Computed values

Q: What does HSE06 give for the Nb_Hf–V_O complex in baddeleyite-type HfO₂ (charge 0, spin 1/2, on the O site with 4 Hf at a mean 2.20 Å, about C1 symmetry, nucleus: Hf with 7 O at 2.04 to 2.24 Å, 3.4 Å from the atom with the most spin) (remark: hardly checked against measurements for such a metal; the isotropic part lacks core polarization)?
A: The ¹⁷⁷Hf A-tensor eigenvalue of smallest magnitude is 13.0 MHz, the ¹⁷⁷Hf A-tensor eigenvalue of intermediate magnitude is 13.6 MHz and the ¹⁷⁷Hf principal hyperfine coupling constant (largest in magnitude) is 14.2 MHz.